DFT results

Formula & Space group & Case & Method & Remark & Result \\
\hline
epsilon-GaSe (0001) surface & - & - & r2SCAN+rVV10 & - & surface energy 0.1 J m-2 \\
PrTh$_3$ & Pm-3m & - & r²SCAN & - & atomic volume 33 A^3/atom \\
TlAuSe & Pmma & - & r²SCAN & - & calculated E$_{gap}$ 0.4 eV \\
AgCo3Ru4O12 & Im-3 & (310) surface & r²SCAN & - & surface energy 1.6 J m-2 \\
Be3SiB2 & P42/nmc & - & r²SCAN & - & calculated density 2.48 g/cm3; formation energy with respect to competing phases 12 meV atom⁻¹; E$_{coh}$ per atom 4.79 eV/atom \\
NaCrTe$_2$ & P6$_3$mc & - & r²SCAN & - & modulus of rigidity 25 GPa; E 61 GPa \\
InTiO & P-6m2 & - & r²SCAN & - & atomic volume 17 A^3/atom \\
takedaite (Ca$_3$(BO$_3$)$_2$) & - & (0001) face & r²SCAN & - & ionization potential (IP) 5.5 eV \\
CaMn$_3$Cu$_2$ & P6/mmm & - & r²SCAN & - & calculated E$_{gap}$ 0.0 eV \\
MoAsO$_4$ & Cc & - & r2SCAN+DMFT on the frontier bands at 600 K & - & instantaneous local moment √⟨m_z²⟩ from DMFT for the frontier bands 0.97 Bohr magnetons \\
Sr$_3$Sb$_2$ & Pnma & without spin polarization & r²SCAN & - & E$_{form}$ -1.3 eV/atom \\
LiSnPS & Pca2$_1$ & - & r²SCAN & - & calculated E$_{gap}$ 2.2 eV \\
Rb$_2$PbLa$_6$SnTe$_6$ & Fm-3m & - & r2SCAN+rVV10 & - & magnetic moment per atom 0.0 Bohr magnetons per atom \\
Al$_4$CON$_2$ & Pmn2$_1$ & - & HSE & - & calculated E$_g$^dir 4.93 eV \\
Ca$_2$Ge$_2$O$_6$(O$_2$) & P1 & - & r²SCAN & the magnetic order is undecided & largest site-resolved magnetic moment 0.58 Bohr magnetons; μ$_{0M}$ 0.05 T \\
Li4Mn3Sn2O9 & P63cm & - & r2SCAN+U & - & energy gain of the lowest magnetic state found (collinear or noncollinear) over the trial's own order 22.2 meV per magnetic atom; stabilisation energy of non-collinear magnetic order at fixed crystal structure 25.3 meV per magnetic atom; angle between the nearest non-collinear spins 120 deg; energy gain of noncollinear order over the lowest collinear state 19.9 meV per magnetic atom; stabilisation energy of non-coplanar magnetic order with respect to the lowest-energy planar or collinear order 0.0 meV per magnetic atom; E$_{FM}$ − E$_{min}$ (minimum over collinear and non-collinear orders) 207 meV per magnetic atom \\
K$_2$NiAlO$_4$ & I-4 & double counting: following, kelvin: 600 & PBEsol+DMFT at 600 K, paramagnetic & - & paramagnetic DFT+DMFT gap 4.2 eV; DMFT long-time local moment along one axis in the paramagnetic state, maximum over sites 2.70 Bohr magnetons; largest equal-time local moment ⟨m_z²⟩^(1/2) from dynamical mean-field theory (DMFT) 2.75 Bohr magnetons \\
Y2BiO5 & P21/c & - & r2SCAN+rVV10 & - & atomic volume 14 A^3/atom \\
Na$_2$Mn(SO$_4$)$_2$ & C2/c & - & r2SCAN+U & - & largest site-resolved magnetic moment 4.28 Bohr magnetons; μ$_{0M}$ 0.00 T; energy gain of the FM state over the most stable alternative spin configuration -3 meV per magnetic atom \\
IrTaO$_5$ & Pnma & - & r2SCAN+rVV10 & - & magnetic moment per atom 0.0 Bohr magnetons per atom \\
GaVO$_4$ & I-4 & - & r²SCAN & - & E$_{form}$ -2.3 eV/atom \\
LiZn$_3$Sc$_2$S$_6$ & P3m1 & - & r2SCAN+rVV10 & - & modulus of rigidity 37 GPa; E 95 GPa \\
RbHg2O2 & C2/m & - & r²SCAN & - & E$_{form}$ -0.7 eV/atom \\
Y$_2$Zr$_2$O$_2$N$_2$I$_3$F & C2/m & - & diffusion Monte Carlo on cohesion (with LDA's fixed nodes) & - & E$_{coh}$ (DMC) 6.03 eV/atom \\